Calculated properties

[DFT (r2SCAN)] Zn2Mg15La2 in R-3m, #166: computed band gap = 0.00 eV
[hybrid DFT (HSE06)] TaBrCl4 in P-1: computed band gap = 3.56 eV
[hybrid DFT (HSE06)] BaVO3 in P1: computed band gap = 1.62 eV
[hybrid DFT (HSE06)] BaY2CuO5 in Pnma: computed band gap = 3.78 eV
[hybrid DFT (HSE06)] Ag3Al2F9 in R-3c: computed band gap = 4.45 eV
[hybrid DFT (HSE06)] ZnCa3Ge5O14 in P321, #150: computed band gap = 4.54 eV
[hybrid DFT (HSE06)] Ag4P2S7 in C2/c, #15: computed band gap = 2.90 eV
[hybrid DFT (HSE06)] RhNaF4 in P2_1/c, #14: computed band gap = 3.38 eV
[hybrid DFT (HSE06)] CoRh2Se2 in Ibam: computed band gap = 0.00 eV
[DFT (r2SCAN)] NaBaGaS3 in Pnma: computed band gap = 2.99 eV
[r²SCAN+rVV10] SiAsPo3 in R-3: computed band gap = 0.00 eV
[DFT (r2SCAN)] KZn4SbO7 in P63mc: computed band gap = 1.68 eV
[hybrid DFT (HSE06)] CrInS2 in Cm, #8: computed band gap = 1.45 eV
[hybrid DFT (HSE06)] C17H14O6S in P-1, #2: computed band gap = 3.55 eV
[hybrid DFT (HSE06)] VNa2CsO4 in I-42m, #121: computed band gap = 5.18 eV
[r²SCAN+rVV10] RhSeBr in P21/m: computed band gap = 0.88 eV